Computed values

r2SCAN+rVV10 gives a neutral Zr-site vacancy in ordered ReO3-type FeZrF6 (supercell of 32 atoms) (remark: doubtful: the smearing may have much effect on the result) a net spin moment of the cell of 19.41 μB.
HISS predicts that a neutral In vacancy (10-fold site) in Au3In4 (space group C2/m) (28-atom cell) has a density of states within about 0.4 eV of the Fermi level of 0.310 states/eV per atom.
DFT-PBEsol gives a (100) slab of tetragonal CaNi2Ga2 (space group No. 139) (t_film = 4.1 Å) a work function of 3.03 eV.
DFT-PBEsol predicts that a (11-20) slab of rhombohedral Ru3Rh3Co2 (space group No. 166) (t_film = 4.0 Å) has a density of states within about 0.2 eV of the Fermi level of 1.634 states/eV per atom, a spin polarisation near the Fermi level of -10.20 % and a largest spin moment on one atom of 1.791 μB.
DFT-r2SCAN predicts that orthorhombic Ba3Ag8 (space group No. 71) has a lattice constant a of 4.521 Å, a lattice constant b of 4.761 Å and a lattice constant c of 28.37 Å.
DFT-PBEsol gives the (001) surface of ZrCoGe (space group P4/nmm) (12.8 Å film) a surface energy of 1.49 J/m2.
DFT-PBEsol gives a (001) slab of monoclinic Ba3Si2As4 (space group No. 15) (t_film = 9.7 Å) a calculated smallest direct gap of 0.767 eV.
DFT (LDA) gives monoclinic La3IrPt2 (space group No. 12) a density of states within about 0.4 eV of the Fermi level of 0.606 states/eV per atom.